Calculated properties

ordered Hf0.5Zr0.5Ni in Amm2, no. 38 by r2SCAN => total DOS at the Fermi energy calculated with SOC 0.51 per eV per atom, cohesive energy with SOC 5.67 eV/atom
La2RuIrP2O2 in P-4m2, no. 115 by r2SCAN => interband ε_2 at 3 eV 8.6, interband ε_2 at 5 eV 5.5
Rh2PtGe in Cmcm, no. 63 by r2SCAN => total DOS at the Fermi energy calculated with SOC 0.91 per eV per atom
Co2Sn3 in C2/c, no. 15 by r2SCAN => average net Bader charge per Co atom -0.43 e, average net Bader charge per Sn atom 0.28 e